1. HfCdGa₂ (space group #123), constrained to the HfZnGa₂ lattice: PBEsol elastic constant C13 109.5 GPa, elastic constant C33 261.0 GPa, elastic constant C44 74.67 GPa, Poisson's ratio (Hill average) 0.297, longitudinal speed of sound in a polycrystal 4.920 km/s, transverse speed of sound in a polycrystal 2.642 km/s